First-principles data

- K2W3O9 (space group No. 164), uniaxial strain ∥ [11-20]: -1%: PBEsol density of states within about 0.4 eV of the Fermi level 0.164 states/eV per atom, energy relative to the unstrained cell 1.193 meV/atom, uniaxial stress, positive in tension -2.875 GPa
- CSi5 (space group No. 187): PBEsol density of states within about 0.4 eV of the Fermi level 0.151 states/eV per atom
- delta-MoN (space group P63mc), -2% biaxial strain in the (0001) plane: PBE density of states within about 0.4 eV of the Fermi level 0.426 states/eV per atom
- Zr3Mn8Si (space group No. 156), uniaxial strain ∥ [0001]: -2.4%: PBEsol density of states within about 0.4 eV of the Fermi level 1.230 states/eV per atom, spin polarisation near the Fermi level 0.71 %, largest spin moment on one atom 0.254 μB, energy relative to the unstrained cell 5.223 meV/atom, uniaxial stress, positive in tension -5.020 GPa
- orthorhombic TiNiSi (space group Pnma), +1.5% biaxial strain in the (100) plane: PBE density of states within about 0.4 eV of the Fermi level 0.592 states/eV per atom, energy relative to the unstrained cell 5.778 meV/atom, mean in-plane stress, positive in tension 4.759 GPa
- VNb5N6 (space group P-6m2), +2% biaxial strain in the (11-20) plane: r2SCAN density of states within about 0.4 eV of the Fermi level 0.232 states/eV per atom
- α-MoGe2: r2SCAN density of states within about 0.4 eV of the Fermi level 0.119 states/eV per atom
- HfTi7Si7Ge (space group Pm), +4.5% biaxial strain in the (001) plane: AM05 density of states within about 0.4 eV of the Fermi level 0.475 states/eV per atom